Calculated properties

[r2SCAN+rVV10] Bi2TlRbS4 [R-3m]: volume = 28 Å³ per atom